Calculated properties

- Hf3TiO8 in Immm: PBEsol0 computed VBM–CBM gap 5.0 eV
- ordered AlAs<sub>0.5</sub>P<sub>0.5</sub> in P-4m2: HSE06@PBE computed VBM–CBM gap 1.9 eV
- InN (11-20), 5.3 Å film: rSCAN computed VBM–CBM gap 0.6 eV; vs experimental value: bulk InN (wurtzite, P63mc): band gap = 0.7 eV (298 K, approximate)
- NaLiSeS in P3m1: PBE0 computed VBM–CBM gap 2.4 eV
- ordered Ta<sub>0.5</sub>Nb<sub>0.5</sub>P (010) in Pmm2, 8.3 Å film: DFT-PBEsol computed VBM–CBM gap 0.0 eV
- ferroelectric LiTaO3 in R3c: HSE06@PBE computed VBM–CBM gap 5.7 eV; vs experimental value: band gap = 4.7 eV
- ordered Hf<sub>0.5</sub>Ti<sub>0.5</sub>O<sub>2</sub> in P2/c: HSEsol computed VBM–CBM gap 4.4 eV; vs experimental value: Hf0.5Ti0.5O2 (orthorhombic, Pbcn): optical gap = 3.42 eV (film, as deposited, indirect allowed transition, XPS Hf:Ti 0.48:0.52, optical absorption)
- AgBiS (010) in Pnma, 4.4 Å film: DFT-PBE computed VBM–CBM gap 0.5 eV